DFT results

monoclinic Fe4PtCo3 (space group C2/m) by SevenNet-0 (machine-learned potential) → modulus of rigidity (Hill average) 52.93 GPa, Hill Young's modulus E_H 146.2 GPa, Voigt-Reuss-Hill Poisson ratio ν_VRH 0.381, longitudinal sound velocity v_l (polycrystalline) 5.139 km/s, transverse acoustic velocity v_T in polycrystalline form 2.256 km/s, θ_D from elastic constants 332.3 K
orthorhombic MnFe4Pt3Pd4 (space group Pmmm), with the lattice vectors of MnFe4Pt3Ni4 by MACE-MPA-0 (machine-learned potential) → modulus of rigidity (Hill average) 118.6 GPa, Hill Young's modulus E_H 313.7 GPa, Voigt-Reuss-Hill Poisson ratio ν_VRH 0.323, longitudinal sound velocity v_l (polycrystalline) 5.720 km/s, transverse acoustic velocity v_T in polycrystalline form 2.925 km/s, θ_D from elastic constants 416.3 K